tetragonal CuZrGe2 (103) in P4/nmm was studied in DFT (r2SCAN), where its workfunction equals 4.40 eV.
Within DFT (r2SCAN), the (110) surface of Mn3Ru in Cmcm is found to have a workfunction of 4.24 eV.
The (110) surface of cubic perovskite SrNbO3 in Pm-3m was studied in r2SCAN+rVV10, where its workfunction equals 2.96 eV.
The (112) surface of La2Pt4AlSi3 in P-4m2 was studied in DFT (r2SCAN), where its workfunction equals 3.76 eV.
orthorhombic Rh5MoTi6 (132) in Cmmm was studied in DFT (r2SCAN), where its workfunction equals 4.43 eV.
Within DFT (r2SCAN), the (101) surface of Cu11In9 in P2/m is found to have a workfunction of 4.37 eV.
Within DFT (r2SCAN), cubic Pb3Th (221) in Pm-3m is found to have a workfunction of 3.73 eV.
hexagonal Mo3RbTe3 (12-30) in P6_3/m was studied in r2SCAN+rVV10, where its workfunction equals 3.60 eV.
orthorhombic Cu4YSi2 (111) in Cmmm was studied in DFT (r2SCAN), where its workfunction equals 4.14 eV.
Within DFT (r2SCAN), tetragonal CoHoC (110) in P4_2/mmc is found to have a workfunction of 3.52 eV.
monoclinic Ga2CuSr3 (130) in C2/c was studied in DFT (r2SCAN), where its workfunction equals 2.40 eV.
orthorhombic Ni4LaSi (041) in Cmmm (no spin) was studied in DFT (LDA), where its workfunction equals 3.96 eV.
triclinic ordered NiGe0.125Si0.875 (11-2) in P-1 (no spin) was studied in DFT (r2SCAN), where its workfunction equals 5.15 eV.
Within DFT-PBEsol, the (10-10) surface of Hf3ZrN4 in P63/mmc is found to have a workfunction of 2.83 eV.
orthorhombic AlZn2Ti2 (100) in Cmmm was studied in DFT (r2SCAN), where its workfunction equals 4.45 eV.
monoclinic Pd2La2Ge (010) in C2/c was studied in DFT (r2SCAN), where its workfunction equals 3.01 eV.
tetragonal TiHf2N3 (110) in I4/mmm was studied in DFT-PBEsol, where its workfunction equals 2.44 eV.
orthorhombic CdPt3 (021) in Cmmm was studied in DFT (r2SCAN), where its workfunction equals 5.02 eV.
Within DFT (r2SCAN), the (301) surface of La2Al2Sn in P4/mbm is found to have a workfunction of 3.30 eV.
tetragonal MgSc2Ge2 (201) in P4/mbm was studied in DFT (r2SCAN), where its workfunction equals 3.95 eV.
Within DFT (r2SCAN), monoclinic IrRh5Hf4 (510) in C2/m is found to have a workfunction of 4.42 eV.
Within DFT (r2SCAN), tetragonal Mo2ScO6 (101) in P4_2/mnm is found to have a workfunction of 4.84 eV.
tetragonal U5O4S5 (001) in I4/mmm was studied in DFT (r2SCAN), where its workfunction equals 4.93 eV.
The (001) surface of Zr5Ga3 in I4/mcm was studied in DFT (r2SCAN), where its workfunction equals 3.72 eV.